{"compound": "Si–N bond scission by N(CH3)4⁺/OH⁻ in water for the Si(NH2)2F-NHSiH3 cluster model of silicon nitride", "system": "3 further explicit waters, etchant at 1 mol/L, its parts already together, associative path", "method": "PBE0-D3(BJ)/SMD//B3LYP-D4", "remark": "this method missed its lab check; the change with temperature is unreliable; probably overstates the barrier, as another protonated group would leave first; ωB97M-V's Si-N barriers are far below those from measured etch rates", "log10 of the Eyring rate per bond in s⁻¹ (80 °C, 1 mol/L of preassociated etchant)": 4.5}
{"compound": "reaction in water in which HO2⁻ retains its O–O bond while cleaving the Ge–Si bond of a Ge(SiH3)(OH)2-SiH3 cluster used to model SiGe", "system": "3 further explicit waters, etchant at 1 mol/L, associative path", "method": "PBE0-D3(BJ)/SMD//B3LYP-D4", "remark": "this method missed its lab check; the change with temperature is unreliable; ωB97M-V's barriers for Ge and SiGe are far above those from measured etch rates", "log10 of the Eyring rate per bond in s⁻¹ (80 °C, 1 mol/L of etchant)": -2.0}
{"compound": "HF2⁻-induced Si–Si bond breaking in water at SiF-Si underneath the dimer of the H-passivated Si9 cage mimicking Si(100)", "system": "3 further explicit waters, etchant at 1 mol/L, associative path", "method": "LC-ωPBE-D3(BJ)/SMD//B3LYP-D4", "remark": "this method missed its lab check; the change with temperature is unreliable; rough, as its top isn't a saddle; B3LYP-D4 and ωB97M-V disagree, so the saddle may be misplaced", "log10 of the Eyring rate per bond in s⁻¹ (80 °C, 1 mol/L of etchant)": -3.6}
{"compound": "cleavage of the Si–O bond in the Ga silicate model cluster Si(OH)3-OGa(OH)2(H2O) by aqueous HF in the presence of H3O⁺", "system": "3 further explicit waters, etchant at 1 mol/L, its parts already together, associative path", "method": "LC-ωPBE-D3(BJ)/SMD//B3LYP-D4", "remark": "this method missed its lab check; the change with temperature is unreliable; the metal has fewer neighbors than in many solids, so may react far more easily than its film; the metal may hold too few waters; forms with a further bridge, which can be much lower, were left out", "log10 of the Eyring rate per bond in s⁻¹ (80 °C, 1 mol/L of preassociated etchant)": 4.4}
{"compound": "oxidative attack of H2O2 on the Ge–Si bond of the GeH(SiH3)F–SiH3 cluster model of SiGe in water", "system": "3 further explicit waters, etchant at 1 mol/L, multistep oxidation", "method": "PBE0-D3(BJ)/SMD//B3LYP-D4", "remark": "this method missed its lab check; the change with temperature is unreliable; ωB97M-V's barriers for Ge and SiGe are far above those from measured etch rates", "log10 of the Eyring rate per bond in s⁻¹ (80 °C, 1 mol/L of etchant)": -3.5}
{"compound": "Si-Si bond cleavage in SiH(SiH3)(OH)-SiH3 (a cluster model of silicon) by HF in aqueous solution", "system": "3 further explicit waters, etchant at 1 mol/L, associative path", "method": "LC-ωPBE-D3(BJ)/SMD//B3LYP-D4", "remark": "this method missed its lab check; the change with temperature is unreliable", "log10 of the Eyring rate per bond in s⁻¹ (80 °C, 1 mol/L of etchant)": -3.7}
{"compound": "aqueous cleavage of the Si-O bond of Si(OSi(OH)3)2(OH)-OSi(OH)3 (a cluster model of SiO2) by HF", "system": "3 further explicit waters, etchant at 1 mol/L, associative path", "method": "ωB97M-V/C-PCM//B3LYP-D4", "remark": "this method missed its lab check; the change with temperature is unreliable", "log10 of the Eyring rate per bond in s⁻¹ (80 °C, 1 mol/L of etchant)": 1.1}
{"compound": "aqueous reaction in which water splits the Si-O bond of the Ga-silicate cluster Si(OH)3-OGa(OH)2(H2O)", "system": "3 further explicit waters, in pure water, associative path", "method": "r2SCAN-D4/SMD//B3LYP-D4", "remark": "this method missed its lab check; the change with temperature is unreliable; the metal has fewer neighbors than in many solids, so may react far more easily than its film; the metal may hold too few waters; forms with a further bridge, which can be much lower, were left out", "log10 of the Eyring rate per bond in s⁻¹ (80 °C, in pure water)": 1.8, "log10 of the Eyring rate per bond in s⁻¹ (160 °C, in pure water)": 3.9}